First-principles data

| crystal | symmetry | theory | atomic volume [Å^3/atom] |
|---|---|---|---|
| LiSrInP₂ | P2₁/c, #14 | PBE | 23.4 |
| K₂Nb₃Tc₃Te₆ | P6̄, #174 | r2SCAN+rVV10 | 26.6 |
| Na₄Te₂(CO₃) | P6̄m2, #187 | r2SCAN | 21.0 |
| CsAgC₄Cl₂ | P2₁/m, #11 | r2SCAN+rVV10 | 18.5 |
| PaUHf | P6₃/mmc, #194 | r2SCAN | 22.6 |
| CuSe₂Br | P2₁/c, #14 | r2SCAN+D4 | 25.4 |
| TaPdGa | F-43m | r2SCAN | 17.8 |
| Li₄SbS₂I₃ | P2₁, #4 | r2SCAN+D4 | 25.4 |
| BaSrF₄ | R3̄m, #166 | vdW-DF3-opt2 | 17.9 |
| MnNi2P2 | P-4m2 | r2SCAN+rVV10 | 14.6 |
| Ir2NiSi | Pnma | r2SCAN | 13.0 |
| AgAu3S2 | R-3m | vdW-DF3-opt2 | 23.1 |